First-principles data

crystal  symmetry  case  theory  remark  result
4H-carborundum  -  Ge-for-Si substitution paired with interstitial H, cubic-like Si lattice site (k), N↑ − N↓ = 0 at charge +1 and 1 at charge 0 (moments in μB), local-minimum but not lowest-energy structure at charge +1  r2SCAN + one-dimensional multiphonon theory with HSE06 coupling  a lower electronic state was found; one charge is never the lowest (negative U); one vibration describes it poorly; from an extrapolated curve; other routes probably dominate; such values missed their lab check badly, and real capture can be far faster  σn(T = 300 K) for direct multiphonon capture of an electron at a defect of charge +1 5.4e-17 cm²
α-Al2O3  R-3c  vacancy of O next to a vacancy of O, net spin 1 μB at charge -1 and 0 μB at charge -2  HISS + one-dimensional multiphonon theory with HSE06 coupling  such values missed their lab check badly, and real capture can be far faster  σn(T = 300 K) for direct multiphonon capture of an electron at a defect of charge -1 4.6e-16 cm²
monoclinic zirconium oxide  -  O self-interstitial, spin state with total moment 1 μB for defect charge -1 and 0 μB for defect charge -2  HSE06 + one-dimensional multiphonon theory  one charge is never the lowest (negative U); such values missed their lab check badly, and real capture can be far faster  σn(T = 300 K) for direct multiphonon capture of an electron at a defect of charge -1 2.8e-19 cm²; σn(T = 150 K) for direct multiphonon capture of an electron at a defect of charge -1 1.1e-20 cm²; σn(T = 450 K) for direct multiphonon capture of an electron at a defect of charge -1 2e-18 cm²; Cn (300 K, direct multiphonon capture, defect charge q = -1 before capture) 1.9e-12 cm³/s; local Arrhenius activation energy of the electron-capture cross-section σn at about 300 K, trap charge -1 before capture 0.13 eV
diamond cubic Si  Fd-3m  Bi on Si's site next to Pt on Si's site, net spin 1 μB at charge 0 and 0 μB at charge -1, in a metastable form at charge -1  HISS + one-dimensional multiphonon theory with HSE06 coupling  the spin is unsure; from an extrapolated curve; other routes probably dominate; such values missed their lab check badly, and real capture can be far faster  σn(T = 300 K) for direct multiphonon capture of an electron at a defect of charge 0 1.9e-18 cm²
wurtzite GaN  P63mc  B on Ga's site next to Be on Ga's site, net spin 1 μB at charge 0 and 0 μB at charge -1  DD-r2SCAN + one-dimensional multiphonon theory with HSE06 coupling  the pair isn't bound at some charges; from an extrapolated curve; other routes probably dominate; such values missed their lab check badly, and real capture can be far faster  σp(T = 300 K) for direct multiphonon capture of a hole at a defect of charge -1 1.2e-14 cm²
InGaZnO4  P2/m  Ga on Zn's site next to Zn on Ga's site, with its cations ordered, net spin 1 μB at charge +1 and 0 μB at charge 0, in a metastable form at charge +1  HISS + one-dimensional multiphonon theory with HSE06 coupling  from an extrapolated curve; such values missed their lab check badly, and real capture can be far faster  σp(T = 300 K) for direct multiphonon capture of a hole at a defect of charge 0 3.5e-15 cm²
cubic yttrium(III) oxide  -  Ca-for-Y substitution, at the Y site with 6 O neighbors (average distance 2.28 Å), spin moment 2 μB in the +1 charge state and 1 μB in the 0 charge state  HSE06 + one-dimensional multiphonon theory  the same atoms are lower as another defect; the carrier changes its orbital on the way; the host also self-traps holes; from an extrapolated curve; such values missed their lab check badly, and real capture can be far faster  σp(T = 300 K) for direct multiphonon capture of a hole at a defect of charge 0 1.4e-16 cm²; σp(T = 150 K) for direct multiphonon capture of a hole at a defect of charge 0 4.8e-17 cm²; σp(T = 450 K) for direct multiphonon capture of a hole at a defect of charge 0 2.6e-16 cm²; hole trapping coefficient at 300 K via direct multiphonon emission, trap charge state 0 prior to capture 9.8e-10 cm³/s; activation energy of the hole capture cross section near 300 K for charge state 0 0.04 eV
ordered Hf0.5Zr0.5O2  Pc, No. 7  O monovacancy paired with interstitial H, O position, neighbour shell 2 Hf + 1 Zr averaging 2.11 Å, spin moment 1 μB at q = +2, 0 μB at q = +1, metastable at q = +1  r2SCAN + one-dimensional multiphonon theory with HSE06 coupling  one charge is never the lowest (negative U); the pair isn't bound at some charges; other routes probably dominate; near or past the s-wave limit, so it only shows fast capture; such values missed their lab check badly, and real capture can be far faster  σn(T = 300 K) for direct multiphonon capture of an electron at a defect of charge +2 7.4e-14 cm²
monoclinic gallia  -  Mg-for-Ga substitution paired with a Ga monovacancy, 4-fold O-coordinated Ga site (mean distance 1.84 Å) and 6-fold O-coordinated Ga site (mean distance 2.00 Å), total magnetic moment 2 μB for q = -2 and 1 μB for q = -3, metastable configuration for q = -3  HSE06 + one-dimensional multiphonon theory  the pair isn't bound at some charges; the host also self-traps holes; its two charges lie on unlike sites; from an extrapolated curve; other routes probably dominate; such values missed their lab check badly, and real capture can be far faster  σp(T = 300 K) for direct multiphonon capture of a hole at a defect of charge -3 2.8e-17 cm²; σp(T = 150 K) for direct multiphonon capture of a hole at a defect of charge -3 1.1e-17 cm²; σp(T = 450 K) for direct multiphonon capture of a hole at a defect of charge -3 9.9e-17 cm²; hole trapping coefficient at 300 K via direct multiphonon emission, trap charge state -3 prior to capture 1.7e-10 cm³/s; activation energy of the hole capture cross section near 300 K for charge state -3 0.07 eV
gallium(III) arsenide  -  Se-for-As substitution paired with an As monovacancy, total magnetic moment 1 μB for q = -1 and 0 μB for q = -2, metastable configuration at q = -1  HSE06 + one-dimensional multiphonon theory  one charge is never the lowest (negative U); the same atoms are lower as another defect; it has rearranged away from the named sites; other routes probably dominate; depends on where the coupling is taken; such values missed their lab check badly, and real capture can be far faster  σn(T = 300 K) for direct multiphonon capture of an electron at a defect of charge -1 1e-23 cm²; σn(T = 450 K) for direct multiphonon capture of an electron at a defect of charge -1 8.9e-23 cm²; Cn (300 K, direct multiphonon capture, defect charge q = -1 before capture) 4.9e-16 cm³/s; local Arrhenius activation energy of the electron-capture cross-section σn at about 300 K, trap charge -1 before capture 0.16 eV
beta-trisilicon tetranitride  -  Ti-for-Si substitution paired with interstitial H, total magnetic moment 1 μB for q = -2 and 0 μB for q = -3, metastable configuration at q = -2  r2SCAN + one-dimensional multiphonon theory with HSE06 coupling  the pair isn't bound at some charges; the repulsion is overstated; such values missed their lab check badly, and real capture can be far faster  σn(T = 300 K) for direct multiphonon capture of an electron at a defect of charge -2 4.5e-22 cm²
ferroelectric orthorhombic hafnium dioxide  -  C-for-O substitution, 4-coordinate O site, mean O–Hf bond length 2.18 Å, spin-only moments 0 μB (charge +2) and 1 μB (charge +1), charge +2 in a higher-lying local minimum  HISS + one-dimensional multiphonon theory with HSE06 coupling  such values missed their lab check badly, and real capture can be far faster  σp(T = 300 K) for direct multiphonon capture of a hole at a defect of charge +1 1.5e-23 cm²
magnesia  -  Cu-for-Mg substitution, spin state with total moment 1 μB for defect charge 0 and 0 μB for defect charge -1  HISS + one-dimensional multiphonon theory with HSE06 coupling  such values missed their lab check badly, and real capture can be far faster  σn(T = 300 K) for direct multiphonon capture of an electron at a defect of charge 0 6e-20 cm²
alpha-quartz silicon dioxide  P3221, No. 154  S-for-O substitution paired with a Sn-for-Si substitution, spin state with total moment 1 μB for defect charge +1 and 0 μB for defect charge 0  HSE06 + one-dimensional multiphonon theory  depends on where the coupling is taken; such values missed their lab check badly, and real capture can be far faster  σp(T = 300 K) for direct multiphonon capture of a hole at a defect of charge 0 2.2e-15 cm²; σp(T = 150 K) for direct multiphonon capture of a hole at a defect of charge 0 2.8e-15 cm²; σp(T = 450 K) for direct multiphonon capture of a hole at a defect of charge 0 2e-15 cm²; hole trapping coefficient at 300 K via direct multiphonon emission, trap charge state 0 prior to capture 1.3e-08 cm³/s; activation energy of the hole capture cross section near 300 K for charge state 0 -0.01 eV
anatase (titania)  -  Ni-for-Ti substitution, spin state with total moment 2 μB for defect charge +2 and 1 μB for defect charge +1  r2SCAN + one-dimensional multiphonon theory with HSE06 coupling  the same atoms are lower as another defect; one charge would lose its carrier to a band; the host also self-traps holes; from an extrapolated curve; such values missed their lab check badly, and real capture can be far faster  σp(T = 300 K) for direct multiphonon capture of a hole at a defect of charge +1 4.7e-20 cm²
zinc(II) oxide  -  Sn-for-Zn substitution paired with interstitial H, spin state with total moment 1 μB for defect charge +2 and 0 μB for defect charge +1  HISS + one-dimensional multiphonon theory with HSE06 coupling  one charge is never the lowest (negative U); the pair isn't bound at some charges; such values missed their lab check badly, and real capture can be far faster  σp(T = 300 K) for direct multiphonon capture of a hole at a defect of charge +1 8.2e-19 cm²
bixbyite In2O3  Ia-3  Ag on In's site, on the In site with 6 O neighbours at a mean 2.18 Å, net spin 1 μB at charge +1 and 0 μB at charge 0, in a metastable form at charge 0  HISS + one-dimensional multiphonon theory with HSE06 coupling  other routes probably dominate; such values missed their lab check badly, and real capture can be far faster  σn(T = 300 K) for direct multiphonon capture of an electron at a defect of charge +1 6.3e-19 cm²